{"formula": "RbK2Te3", "sg": "Cmcm", "xc": "r2SCAN+rVV10, from the optical spectrum", "Drude plasma energy ħω_p [eV]": 4.26}